| compound | system | theory | nearest nonbonded approach of adsorbate F to surface F [Å] | largest change in fluorine-fluorine bond length on adsorption [Å] |
|---|---|---|---|---|
| F2 adsorbed on α-cristobalite SiO2(101) with 4.9 F per nm² | coverage 0.61 per nm², intact | r²SCAN+rVV10 | 2.60 | 0.003 |